Simulation summary

DFT (r2SCAN) predicts that C substituting for N (next to 2 Ta and 4 V) in TaNbVN3 in Amm2 (16.7% C) (remark: doubtful) has a density of states N(E) averaged over approximately EF ± 0.4 eV of 0.312 states/eV per atom.
PBE+D3(BJ) predicts that a freestanding sheet of α-TiNI in No. 59 (layer number N = 1) has a cleavage energy Ecl of 0.32 J m⁻².
DFT (r2SCAN) gives rhombohedral RuNi2AgAl4 in No. 166 a density of states N(E) averaged over approximately EF ± 0.4 eV of 0.279 states/eV per atom.
HSE06@PBE gives Al at the Ga position (site 3 of 3) in rhombohedral ordered In0.5Ga1.5O3 in No. 146 (1 out of 12) a calculated maximum gap around the Fermi energy of 3.897 eV and a calculated energy separation between the highest filled and lowest empty states of 3.897 eV. In the lab, In0.5Ga1.5O3 (alloy) shows a band gap of 4.55 eV (film).